First-principles data

r2SCAN+rVV10 predicts that MnNi<sub>6</sub>Zn (P4/mmm, no. 123) has a density of states within about 0.4 eV of the Fermi level of 0.695 states/eV per atom, a spin polarisation near the Fermi level of -41.42 % and a largest spin moment on one atom of 3.535 μB.
HSE06 hybrid DFT predicts that Hf4NbCN4 (R3m) has a density of states within about 0.4 eV of the Fermi level of 0.284 states/eV per atom.
DFT (PBEsol) predicts that a neutral Ge-on-Si antisite (site 1 of 4) in Sn3Si4Ge7 (Imm2) (28-atom cell) has a density of states within about 0.4 eV of the Fermi level of 0.073 states/eV per atom.
TM predicts that Ba<sub>2</sub>AgB<sub>2</sub>S<sub>6</sub> (C2/m, no. 12) has a density of states within about 0.4 eV of the Fermi level of 0.140 states/eV per atom.
MS0 predicts that Sc4AgZn2In (R-3m) has a density of states within about 0.4 eV of the Fermi level of 0.706 states/eV per atom.
DFT-LDA gives a substitutional niobium impurity at the tantalum site (NbTa) (site 2 of 2) in K<sub>2</sub>BaTa<sub>3</sub>O<sub>9</sub> (P-3m1, no. 164) (1 in 6) a density of states within about 0.4 eV of the Fermi level of 0.138 states/eV per atom.
DFT-LDA gives SrIrCuO<sub>5</sub> (C2/c, no. 15) a density of states within about 0.4 eV of the Fermi level of 0.726 states/eV per atom and a largest spin moment on one atom of 0.001 μB.
OFR2 gives Ag substituting for Ru in RuCoCuAl (F-43m) (1 in 8) a density of states within about 0.4 eV of the Fermi level of 1.010 states/eV per atom, a spin polarisation near the Fermi level of -43.10 %, a net spin moment of the cell of 11.67 μB and a largest spin moment on one atom of 1.109 μB.
rev-vdW-DF2 predicts that ScNi<sub>2</sub>Ag (P4/mmm, no. 123) has a density of states within about 0.4 eV of the Fermi level of 0.451 states/eV per atom.
SCAN predicts that InSbO2 (R-3m) (remark: doubtful) has a density of states within about 0.4 eV of the Fermi level of 0.161 states/eV per atom.
r2SCAN+rVV10 gives Pb substituting for Al (next to 3 Ag, 6 Al and 3 Cu) in Ag2CuAl4 (R3m) (1 in 16) a density of states within about 0.4 eV of the Fermi level of 0.314 states/eV per atom.
DFT (PBEsol) predicts that a neutral cobalt antisite on the tin site (CoSn) in Zr<sub>6</sub>CoSn<sub>2</sub> (P-62m, no. 189) (27-atom cell) has a density of states within about 0.4 eV of the Fermi level of 1.090 states/eV per atom.
OFR2 gives a neutral cobalt-site vacancy (VCo) in YTaCo<sub>4</sub>B<sub>4</sub> (P4/mmm, no. 123) (40-atom cell) a density of states within about 0.4 eV of the Fermi level of 0.538 states/eV per atom.
DFT (PBEsol) predicts that CuS2 (Pa-3) has a density of states within about 0.4 eV of the Fermi level of 0.491 states/eV per atom.
AM05 predicts that a substitutional bismuth impurity at the manganese site (BiMn) in MnCo<sub>2</sub>Sn (Fm-3m, no. 225) (1 in 8) has a density of states within about 0.4 eV of the Fermi level of 0.481 states/eV per atom, a spin polarisation near the Fermi level of 22.20 %, a net spin moment of the cell of 38.16 μB and a largest spin moment on one atom of 3.233 μB.
rev-vdW-DF2 gives a substitutional arsenic impurity at the germanium site (AsGe) (next to 1 Si and 3 Sn) in Sn<sub>7</sub>Ge<sub>2</sub>Si<sub>5</sub> (R3m, no. 160) (1 in 6) a density of states within about 0.4 eV of the Fermi level of 0.187 states/eV per atom.